{"compound": "MgO", "space_group": "Fm-3m", "system": "Li on Mg's site next to a vacancy of O, charge +1, atom: Li with 5 O at 1.92 to 2.15 Å, part of the defect", "method": "r²SCAN ΔSCF", "remark": "such values missed their lab check, which had only other elements", "Li 1s core-level binding energy shift relative to substitutional Li on the Mg site in charge state -1 [eV]": 0.92, "initial-state component of the Li 1s XPS chemical shift, referenced to lithium substituting for magnesium in the -1 charge state [eV]": 0.97, "final-state contribution to the Li 1s core-level shift relative to Li on the Mg site in charge state -1 [eV]": -0.05}